First-principles data

r²SCAN+rVV10 predicts that Pt3P4 (Pbca, no. 61) has a formation energy from the elements of -0.4 eV per atom.
r2SCAN gives Cu3Ta7O19 (P63/m, no. 176) a formation energy from the elements of -2.7 eV per atom.